First-principles data

| compound | system | functional | remark | slope of the formation energy with tensile biaxial strain in the (001) plane (charge +1, Fermi level at the valence band top) [meV/%] | slope of the formation energy with tensile strain under uniaxial stress along [100] (charge +1, Fermi level at the valence band top) [meV/%] |
|---|---|---|---|---|---|
| monoclinic HfO2 | pair made of an oxygen-site vacancy and titanium replacing hafnium, charge-state-specific ground-state geometry | DFT-HSE06 | the supercell may bias an open shell's anisotropy; not checked against measurements | 77 | 33 |